Calculations on a neutral Cr antisite on the Zr site (site 1 of 4) in Zr$_7$CrN$_8$ (space group #166) (48-atom cell) with GGA-PBEsol yield an electronic density of states near the Fermi level (within about 0.4 eV) of 0.328 states/eV per atom, a spin polarization ratio near the Fermi energy of -8.45 %, a net magnetic moment of the simulation cell (spin only) of 8.114 μB and a maximum local spin moment of 2.073 μB. Calculations on Ni$_5$AuSn$_2$ (space group #40) with vdW-DF2 yield an electronic density of states near the Fermi level (within about 0.4 eV) of 0.653 states/eV per atom. With GGA-PBEsol, we obtain for Si-site Li in MnFe$_2$Si (space group #225) (1 in 8) an electronic density of states near the Fermi level (within about 0.4 eV) of 0.832 states/eV per atom, a spin polarization ratio near the Fermi energy of 80.92 %, a net magnetic moment of the simulation cell (spin only) of 21 μB and a maximum local spin moment of 2.348 μB. With r2SCAN+SOC, we obtain for Bi-site As in Zr$_6$CuBi$_2$ (space group #157) (1 in 6) an electronic density of states near the Fermi level (within about 0.4 eV) of 0.760 states/eV per atom. Calculations on In$_4$Ag$_7$AuBi$_2$Sb$_2$ (space group #8) with r²SCAN yield an electronic density of states near the Fermi level (within about 0.4 eV) of 0.371 states/eV per atom. Calculations on Nb-site Hf (next to 3 C and 3 N) in Zr$_3$Nb$_2$CN$_4$ (space group #8) (1 in 6) with LDA yield an electronic density of states near the Fermi level (within about 0.4 eV) of 0.348 states/eV per atom. Calculations on Zr3Cr8Al (space group P3m1) with LDA yield an electronic density of states near the Fermi level (within about 0.4 eV) of 1.033 states/eV per atom. Calculations on Al-site Sn (site 2 of 3) in Ti$_2$Cu$_3$Al$_3$ (space group #47) (1 in 12) with r²SCAN yield an electronic density of states near the Fermi level (within about 0.4 eV) of 0.651 states/eV per atom. Calculations on Te-site S (10-fold site) in Tl$_5$Te$_3$ (space group #140) (1 in 12) with GGA-PBEsol yield an electronic density of states near the Fermi level (within about 0.4 eV) of 0.355 states/eV per atom. Calculations on Nb$_2$CrFeRu$_2$ (space group #12) with r²SCAN (remark: doubtful) yield an electronic density of states near the Fermi level (within about 0.4 eV) of 0.960 states/eV per atom, a spin polarization ratio near the Fermi energy of -11.93 % and a maximum local spin moment of 2.365 μB. With LDA, we obtain for TaWS$_4$ (space group #187) an electronic density of states near the Fermi level (within about 0.4 eV) of 0.346 states/eV per atom. Calculations on Ru-site Fe in KRuO$_3$ (space group #166) (1 in 8) with r²SCAN yield an electronic density of states near the Fermi level (within about 0.4 eV) of 0.307 states/eV per atom, a spin polarization ratio near the Fermi energy of -8.55 %, a net magnetic moment of the simulation cell (spin only) of 2.809 μB and a maximum local spin moment of 1.584 μB. Calculations on Ti$_2$Al$_2$Hf$_2$C$_5$ (space group #166) with HSE yield an electronic density of states near the Fermi level (within about 0.4 eV) of 0.198 states/eV per atom. With GGA-PBEsol, we obtain for C-site P (next to 1 Cr and 5 Ti) in CrTi$_3$C$_2$N$_2$ (space group #99) (1 in 8) an electronic density of states near the Fermi level (within about 0.4 eV) of 0.333 states/eV per atom, a spin polarization ratio near the Fermi energy of 3.93 %, a net magnetic moment of the simulation cell (spin only) of 0.146 μB and a maximum local spin moment of 1.980 μB. Calculations on Ta4Rh3 (space group P6/mmm) with HSEsol yield an electronic density of states near the Fermi level (within about 0.4 eV) of 0.572 states/eV per atom. With rVV10, we obtain for Hf substituting for Sn in TiSnSe4 (space group P-3m1) (1 in 8) an electronic density of states near the Fermi level (within about 0.4 eV) of 0.366 states/eV per atom.